Within DFT-LDA, a neutral boron interstitial in YB6 (space group No. 221) (28-atom cell, Y-rich) (remark: doubtful: it includes the strain energy of another functional's geometry) is found to have a defect formation energy of 3.71 eV.
the TiWO4(010) surface (space group No. 65) (6.9 Å film) was studied in DFT-LDA, where its density of states within about 0.2 eV of the Fermi level equals 0.802 states/eV per atom.
Within DFT (PBE), a neutral Sc vacancy (site 1 of 2) in Sc3In2N5 (space group R-3m) (30-atom cell, from the pure elements) is found to have a defect formation energy of 8.90 eV.
Cs4Br3Cl (space group No. 229) was studied in DFT (PBEsol), where its static permittivity equals 8.9.
A (110) film of ScS (about 9 Å thick) was studied in DFT (PBEsol), where its lattice constant a equals 3.638 Å, its lattice constant b equals 5.145 Å, its mean distance to the nearest neighbour equals 2.511 Å and its height between the outermost atoms equals 7.477 Å.
A neutral germanium antisite on the nickel site (next to 4 Ge, 4 Pt and 2 Si) in Ni2Pt2SiGe3 (space group No. 6) (32-atom cell) was studied in DFT (r2SCAN), where its mean outward shift of the defect site's first shell of neighbours equals 0.106 Å and its largest shift of a host atom equals 0.409 Å.
Within PET-MAD-S 1.6 (machine-learned potential), Zn2KRbF6 (space group No. 225) is found to have a transverse speed of sound in a polycrystal of 2.957 km/s and an elastic Debye temperature of 412.4 K.
Within DFT-LDA, the Zn2SSe(11-20) surface (space group No. 160) (3.9 Å film) is found to have an ionization energy of 6.14 eV.
InScRbCsF6 (space group No. 216) was studied in SevenNet-0 (machine-learned potential), where its highest zone-centre vibration of the computed cell equals 486.1 cm⁻¹.
Within DFT (PBEsol), a titanium atom occupying a zirconium lattice site in ZrN (space group No. 194) (1 in 18) is found to have a substitution energy of 0.56 eV.
the GaBP2(11-20) surface (space group No. 160) (3.5 Å film) was studied in optB88-vdW, where its calculated smallest direct gap equals 1.634 eV.
Within BKS (force field), the SiO2(110) surface (space group No. 82) (18.5 Å film) (remark: doubtful) is found to have a surface energy of 2.47 J/m2. In experiments on SiO2 (phase not stated), the mean surface energy is 0.307 J/m² (silica).
Within DFT (PBEsol), the Mo2WTa2(010) surface (space group No. 69) (4.6 Å film) is found to have a work function of 4.64 eV.
A neutral sulfur vacancy in PbTaS2 (space group No. 194) (32-atom cell) was studied in LAK (remark: doubtful), where its density of states within about 0.4 eV of the Fermi level equals 0.306 states/eV per atom.
Within SevenNet-l3i5 (machine-learned potential), GaInAlScO6 (space group No. 146) is found to have an energy of formation of -2.44 eV/atom.
Within HSE03, a sheet of NiClI (space group No. 160) (2 layers) is found to have a largest spin moment on one atom of 1.545 μB.